crystal & space group & method & remark & result \\
\hline
Bi3InS6 & Cmc21 & r2SCAN+rVV10 and r2SCAN & signs depend on the cell's orientation & piezoelectric stress coefficient (e15) -2.71 C/m²; piezoelectric stress coefficient (e24) -0.64 C/m²; piezoelectric stress coefficient (e31) -1.62 C/m²; piezoelectric stress coefficient (e32) -1.24 C/m²; piezoelectric stress coefficient (e33) 0.79 C/m² \\
Gd5Y11O24 & P1 & r2SCAN and HSE06 & signs depend on the cell's orientation & piezoelectric stress coefficient (e11) 0.01 C/m²; piezoelectric stress coefficient (e12) 0.01 C/m²; piezoelectric stress coefficient (e13) 0.01 C/m²; piezoelectric stress coefficient (e14) 0.00 C/m²; piezoelectric stress coefficient (e15) 0.00 C/m²; piezoelectric stress coefficient (e16) -0.01 C/m² \\
K5Pr4Si4O16F & I-4 & r2SCAN meta-GGA & signs depend on the cell's orientation & piezoelectric stress coefficient (e14) 0.01 C/m²; piezoelectric stress coefficient (e15) 0.04 C/m²; piezoelectric stress coefficient (e31) -0.19 C/m²; piezoelectric stress coefficient (e36) -0.06 C/m² \\
CdZnS2 & Pmc21 & r2SCAN meta-GGA & signs depend on the cell's orientation & piezoelectric stress coefficient (e15) -0.17 C/m²; piezoelectric stress coefficient (e24) -0.17 C/m²; piezoelectric stress coefficient (e31) -0.20 C/m²; piezoelectric stress coefficient (e32) -0.22 C/m²; piezoelectric stress coefficient (e33) 0.33 C/m² \\
SrLa5F17 & P1 & r2SCAN meta-GGA & signs depend on the cell's orientation & piezoelectric stress coefficient (e31) -0.42 C/m²; piezoelectric stress coefficient (e32) -0.32 C/m²; piezoelectric stress coefficient (e33) -0.04 C/m²; piezoelectric stress coefficient (e34) -0.08 C/m²; piezoelectric stress coefficient (e35) 0.05 C/m²; piezoelectric stress coefficient (e36) 0.02 C/m² \\
CdGaSbTe & R3m & r2SCAN+rVV10 and r2SCAN & signs depend on the cell's orientation & piezoelectric stress coefficient (e15) 0.08 C/m²; piezoelectric stress coefficient (e22) 0.08 C/m²; piezoelectric stress coefficient (e31) -0.05 C/m²; piezoelectric stress coefficient (e33) -0.08 C/m² \\
Bi2NiPtO6 & R3 & r2SCAN+U and HSE06 & signs depend on the cell's orientation & piezoelectric stress coefficient (e11) -0.19 C/m²; piezoelectric stress coefficient (e14) 0.21 C/m²; piezoelectric stress coefficient (e15) 1.09 C/m²; piezoelectric stress coefficient (e22) 1.25 C/m²; piezoelectric stress coefficient (e31) 1.46 C/m²; piezoelectric stress coefficient (e33) 2.53 C/m² \\
CdSiAsP & I212121 & r2SCAN meta-GGA & signs depend on the cell's orientation & piezoelectric stress coefficient (e14) -0.16 C/m²; piezoelectric stress coefficient (e25) -0.16 C/m²; piezoelectric stress coefficient (e36) 0.06 C/m² \\
Cu4In3AlSe8 & P1 & r2SCAN meta-GGA & signs depend on the cell's orientation & piezoelectric stress coefficient (e21) 0.00 C/m²; piezoelectric stress coefficient (e22) 0.00 C/m²; piezoelectric stress coefficient (e23) -0.01 C/m²; piezoelectric stress coefficient (e24) 0.00 C/m²; piezoelectric stress coefficient (e25) -0.09 C/m²; piezoelectric stress coefficient (e26) -0.09 C/m² \\
KLaP4O12 & P21 & r2SCAN meta-GGA & signs depend on the cell's orientation & piezoelectric stress coefficient (e34) 0.09 C/m²; piezoelectric stress coefficient (e36) 0.04 C/m² \\
Rb3BiO3 & P213 & r2SCAN meta-GGA & signs depend on the cell's orientation & piezoelectric stress coefficient (e14) 0.10 C/m² \\
TlZnPO4 & P21 & r2SCAN meta-GGA & signs depend on the cell's orientation & piezoelectric stress coefficient (e34) -0.06 C/m²; piezoelectric stress coefficient (e36) -0.01 C/m² \\
Ca2Mn2Si4O11(OH)4·2H2O & C2 & r2SCAN+U and HSE06 & signs depend on the cell's orientation & piezoelectric stress coefficient (e34) 0.14 C/m²; piezoelectric stress coefficient (e36) -0.05 C/m² \\
CuScTe2 & R3m & r2SCAN+rVV10 and r2SCAN & signs depend on the cell's orientation & piezoelectric stress coefficient (e15) 0.19 C/m²; piezoelectric stress coefficient (e22) -0.31 C/m²; piezoelectric stress coefficient (e31) 0.17 C/m²; piezoelectric stress coefficient (e33) 0.03 C/m² \\
Sr4GeTe5 & I4 & r2SCAN+rVV10 and r2SCAN & signs depend on the cell's orientation & piezoelectric stress coefficient (e14) 0.19 C/m²; piezoelectric stress coefficient (e15) -0.66 C/m²; piezoelectric stress coefficient (e31) -0.11 C/m²; piezoelectric stress coefficient (e33) -0.08 C/m² \\
MgCdTe2 & Pmn21 & r2SCAN+rVV10 and r2SCAN & signs depend on the cell's orientation & piezoelectric stress coefficient (e15) -0.10 C/m²; piezoelectric stress coefficient (e24) -0.10 C/m²; piezoelectric stress coefficient (e31) -0.12 C/m²; piezoelectric stress coefficient (e32) -0.11 C/m²; piezoelectric stress coefficient (e33) 0.17 C/m² \\
HgBeS2 & Cm & r2SCAN meta-GGA & signs depend on the cell's orientation & piezoelectric stress coefficient (e11) 0.43 C/m²; piezoelectric stress coefficient (e12) -0.04 C/m²; piezoelectric stress coefficient (e13) -0.18 C/m²; piezoelectric stress coefficient (e15) 0.21 C/m²; piezoelectric stress coefficient (e24) -0.18 C/m²; piezoelectric stress coefficient (e26) -0.19 C/m² \\
(H3O)Al(H5O2)F5·2H2O & Pc & r2SCAN+rVV10 and r2SCAN & signs depend on the cell's orientation & piezoelectric stress coefficient (e11) 0.10 C/m²; piezoelectric stress coefficient (e12) 0.05 C/m²; piezoelectric stress coefficient (e13) 0.07 C/m²; piezoelectric stress coefficient (e15) 0.02 C/m²; piezoelectric stress coefficient (e24) 0.03 C/m²; piezoelectric stress coefficient (e26) 0.06 C/m² \\
GaWMoO6 & Pc & r2SCAN+U and HSE06 & signs depend on the cell's orientation & piezoelectric stress coefficient (e31) 0.09 C/m²; piezoelectric stress coefficient (e32) 0.10 C/m²; piezoelectric stress coefficient (e33) -0.09 C/m²; piezoelectric stress coefficient (e35) -0.18 C/m² \\
GaAlP2 & P-4m2 & r2SCAN meta-GGA & signs depend on the cell's orientation & piezoelectric stress coefficient (e15) 0.07 C/m²; piezoelectric stress coefficient (e31) 0.06 C/m² \\
ZnInGaTeS3 & P1 & r2SCAN+rVV10 and r2SCAN & signs depend on the cell's orientation & piezoelectric stress coefficient (e11) 0.07 C/m²; piezoelectric stress coefficient (e12) 0.04 C/m²; piezoelectric stress coefficient (e13) 0.05 C/m²; piezoelectric stress coefficient (e14) -0.15 C/m²; piezoelectric stress coefficient (e15) 0.05 C/m²; piezoelectric stress coefficient (e16) 0.00 C/m² \\
NiIrSbO6 & P42nm & r2SCAN+U and HSE06 & signs depend on the cell's orientation & piezoelectric stress coefficient (e15) -0.16 C/m²; piezoelectric stress coefficient (e31) -0.04 C/m²; piezoelectric stress coefficient (e33) 0.14 C/m² \\
Zn2SiS4 & I-42m & r2SCAN meta-GGA & signs depend on the cell's orientation & piezoelectric stress coefficient (e14) 0.11 C/m²; piezoelectric stress coefficient (e36) 0.17 C/m² \\
MgNiP2O7 & C2 & PBEsol+U & signs depend on the cell's orientation & piezoelectric stress coefficient (e34) 0.29 C/m²; piezoelectric stress coefficient (e36) 0.16 C/m² \\